First-principles data

Formula  Space group  System  Functional  Remark  Result
lanthanum lutetium oxide  R-3c, rhombohedral  n-type carriers  r2SCAN + SOC  The electrons are so heavy that they may hop rather than move in bands, which the calculation assumes  300 K Seebeck coefficient when doped to 1e+18 carriers per cubic centimeter -814 uV/K; 300 K Seebeck coefficient when doped to 1e+19 carriers per cubic centimeter -616 uV/K; 300 K Seebeck coefficient when doped to 1e+20 carriers per cubic centimeter -417 uV/K; 300 K Seebeck coefficient when doped to 1e+21 carriers per cubic centimeter -216 uV/K
MgB2C2  Cmce, orthorhombic  -  r²SCAN  -  static k value 12.8
gadolinium hafnate  C2/m, monoclinic  -  r²SCAN  -  mean on-site interatomic force constant (IFC) for Gd 236 N/m; mean on-site interatomic force constant (IFC) for Hf 500 N/m; mean on-site interatomic force constant (IFC) for O 202 N/m
yttrium sesquiselenide  Fddd, orthorhombic  n-type carriers  HSE06 + SOC  -  900 K Seebeck coefficient when doped to 1e+18 carriers per cubic centimeter -635 uV/K; 900 K Seebeck coefficient when doped to 1e+19 carriers per cubic centimeter -437 uV/K; 900 K Seebeck coefficient when doped to 1e+20 carriers per cubic centimeter -244 uV/K; 900 K Seebeck coefficient when doped to 1e+21 carriers per cubic centimeter -82 uV/K
La2HfN2S2  I4/mmm, tetragonal  -  r²SCAN  -  Frohlich constant for electrons 1.48; polaron binding energy for electrons 71 meV; polaron effective mass m*p (electron) 0.64 m_0; hole–LO-phonon Fröhlich coupling αh 1.49; hole-polaron binding energy Eb 70 meV; m* (hole polaron) 0.61 m_0
Sr7H12Br2  P-6  -  r²SCAN  -  frequency of the most intense Raman mode 660 cm^-1; Raman peak area percent (strongest line) 24; Raman scattering efficiency of the most intense mode 48 ×10⁻⁹ per cm per sr; Raman scattering efficiency dS/dΩ summed over all modes 200 ×10⁻⁹ per cm per sr; Tr(ε∞)/3 3.77
tantalum monophosphide  I4_1md, tetragonal  -  r²SCAN  may be too low, without LO-TO splitting  ω_max 432 cm^-1
scandium tin sulfide Sc3SnS6  R-3, rhombohedral  -  r²SCAN  -  F_vib(50 K) 39 meV atom⁻¹; F_vib(100 K) 36 meV atom⁻¹; F_vib(200 K) 22 meV atom⁻¹; F_vib(298 K) -3 meV atom⁻¹; F_vib(600 K) -120 meV atom⁻¹; F_vib(1000 K) -335 meV atom⁻¹
AgGeNbO5  C2/c, monoclinic  n-type carriers  r2SCAN + SOC  -  peak thermoelectric power factor per relaxation time at room temperature 9.6 ×10¹⁰ W/(m K² s); peak thermoelectric power factor per relaxation time at 600 K 26 ×10¹⁰ W/(m K² s); peak thermoelectric power factor per relaxation time at 900 K 40 ×10¹⁰ W/(m K² s)
weberite-type Y3TaO7  C222_1, orthorhombic  -  r²SCAN  -  frequency of the most intense Raman mode 791 cm^-1; Raman peak area percent (strongest line) 19; Raman scattering efficiency of the most intense mode 100 ×10⁻⁹ per cm per sr; Raman scattering efficiency dS/dΩ summed over all modes 540 ×10⁻⁹ per cm per sr; Tr(ε∞)/3 4.19
barium thorium bromide BaThBr6  Pmma, orthorhombic  hole carriers  HSE06 + SOC  -  peak thermoelectric power factor per relaxation time at room temperature 5.1 ×10¹⁰ W/(m K² s); peak thermoelectric power factor per relaxation time at 600 K 9.3 ×10¹⁰ W/(m K² s); peak thermoelectric power factor per relaxation time at 900 K 12 ×10¹⁰ W/(m K² s)
TiSb2  I4/mcm  -  HSE06 + SOC  -  ratio of a-axis electrical conductivity to relaxation time at room temperature without doping 62 ×10¹⁸ per Ω m s; ratio of a-axis electrical conductivity to relaxation time at 600 K without doping 64 ×10¹⁸ per Ω m s; ratio of a-axis electrical conductivity to relaxation time at 900 K without doping 70 ×10¹⁸ per Ω m s; undoped electrical conductivity over relaxation time along the c axis at room temperature 82 ×10¹⁸ per Ω m s; undoped electrical conductivity over relaxation time along the c axis at 600 K 82 ×10¹⁸ per Ω m s; undoped electrical conductivity over relaxation time along the c axis at 900 K 88 ×10¹⁸ per Ω m s